r2SCAN+rVV10 predicts that a slab model of the monoclinic HfO2 (110) surface (P21/c, free-standing, 3 cation layers) (clean surface) (remark: the same calculation in HSE06 missed its lab check; it may have no barrier to the lower form; only metastable; the k-mesh can miss a band edge) has an ionisation potential from the bulk valence band maximum at the higher-vacuum-level face of 6.13 eV and a depth of the bulk valence band maximum below the lower of the two surface vacuum levels of 6.02 eV.